First-principles data

According to r²SCAN, orthorhombic BiMnS2Cl (Pnma) has a Λ_50 at room temperature (phonon BTE, r2SCAN) of 17.3 nm and a r2SCAN BTE 4ph share of heat-carrying phonon scattering at room temperature of 9.1 %. According to G0W0 from r²SCAN, before the exciton, CdAl12O19 (P63/mmc) has a calculated E_g (G0W0, no excitonic correction) of 4.67 eV. According to r²SCAN, monoclinic Ca2La3N4 (C2/m) (wavelength: 633, thickness: 10) has a lowest plasma energy E_p over electric-field directions of 0.89 eV, an ω_p,mid/ω_p,max (principal values) of 0.94, a width of the transparency window above the lowest plasmon of 0.57 eV, a reflectance R at λ = 633 nm of 27 %, a LSPR quality factor −ε′/ε″ (λ = 633 nm) of 0.00 and a CIE 1976 lightness (L*) of 58. At the r²SCAN level, tetragonal Zn2GeSe4 (I-4) (remark: without LO-TO splitting) shows a highest optical phonon frequency at Γ of 285 cm⁻¹. At the r²SCAN+rVV10 level, monoclinic Ca2Sn3O8 (C2/m) shows a V/N of 14 Å^3/atom. At the r²SCAN, from the optical spectrum level, monoclinic CoTi4Se8 (C2/m) (wavelength: 633, thickness: 10) shows a plasma frequency of the Drude term of 1.92 eV. At the Boltzmann equation in r²SCAN level, monoclinic Ga3SiCN3 (Pm) (temperature: 300, grain: 1000) shows an average lattice thermal conductivity at room temperature from the Boltzmann transport equation with r2SCAN of 133.64 W/(m·K), a lowest principal lattice thermal conductivity at room temperature from the phonon Boltzmann equation with r2SCAN force constants of 121.22 W/(m·K), a max-to-min anisotropy ratio of the phonon thermal conductivity at room temperature from r²SCAN BTE calculations of 1.26, a mean phonon Γ/ω at room temperature (r2SCAN BTE) of 0.29 %, a wave-like tunneling fraction of the lattice thermal conductivity at room temperature from the Boltzmann transport equation with r2SCAN of 0.06 % and a r2SCAN-BTE mean phonon thermal conductivity κ_ph at room temperature with 1000 nm grains of 72.38 W/(m·K). At the r²SCAN+rVV10 level, the (011) surface of GeBrF3 (Cmc21) shows a surface energy of 0.1 J/m2. At the r²SCAN level, rhombohedral Ho6PuO12 (R-3) shows a compression modulus of 155 GPa. According to r²SCAN, Ca3Ga3Al (C2/m) has a formation energy of -0.5 eV/atom. At the HSE06 with independent particles, at 589 nm level, rhombohedral sodium gallate (NaGaO2) (R-3m) (wavelength: 589) shows a sub-direct-gap refractive index at 589 nm calculated with the HSE06 hybrid functional of 1.77 and a HSE06 birefringence at 589 nm (if below the direct band gap) of 0.068. According to Boltzmann equation in r²SCAN, cubic copper(I) tetracyanoborate (CuBC4N4) (P-43m) has a mean phonon Γ/ω at room temperature (r2SCAN BTE) of 11.80 %. At the BSE on r²SCAN level, monoclinic Ca2VN3 (C2/c) shows a linear dichroism in N K-edge XAS of 2.51 Mb and an E_CBM − E_peak for the first N K-edge XANES peak (BSE) of 0.7 eV. According to r²SCAN+rVV10, orthorhombic rubidium stannate (Rb2SnO3) (Cmcm) has an elastic shear modulus of 19 GPa and a tensile modulus of 52 GPa. At the Boltzmann equation in PET-OMat, on a structure that the potential relaxed and DFT didn't level, triclinic AgCoF6 (P-1) (temperature: 300) shows a mean ratio of phonon linewidth to phonon frequency at room temperature from the Boltzmann equation with MLIP force constants of 4.33 %, a relative coherence contribution to the lattice thermal conductivity at room temperature (BTE, machine-learned potential) of 9.30 %, a relative weight of the four-phonon channel in the scattering of phonons that carry heat, from MLIP-based Boltzmann transport at room temperature of 14.7 % and a phonon mean free path at which the normalized cumulative κ_L reaches 0.5 (BTE with an MLFF, T = 300 K) of 12.6 nm. According to r²SCAN+U, triclinic Fe32O35 (P1) has a net magnetic moment μ of 0.0 μB/atom. At the r²SCAN level, the (110) surface plane of monoclinic Na2Bi4O7 (C2/c) shows a surface energy of 0.2 J/m2. According to HSE, cubic In4AsP3 (P-43m) has a calculated band gap E_g of 1.1 eV. According to r²SCAN, the (01-13) surface plane of trigonal Al4C2SeS (P3m1) has a surface energy of 0.9 J/m2. At the HSE level, FeTiTe (F-43m) shows a calculated minimum direct band gap of 2.64 eV. At the vdW-DF3-opt2 level, tetragonal BaRuB (P4/nmm) shows a net magnetic moment μ of 0.2 μB/atom. According to r²SCAN, the (151) surface plane of monoclinic Nb10C7 (C2/m) has a surface energy of 2.1 J/m2. According to r²SCAN+rVV10 with independent particles and HSE06's gap, at long wavelengths, β-TaON (P21/c) (gap: HSE06, wavelength: 450, thickness: 500) has a static refractive index in the independent-particle approximation of 2.68 and a static birefringence Δn (IPA) of 0.200. According to HSE, KBrO4 (Pnma) has a calculated minimum direct band gap of 5.93 eV, a density ρ of 2.90 g cm⁻³ and a decomposition energy ΔE_d (compound minus competing phases) of 313 meV/atom.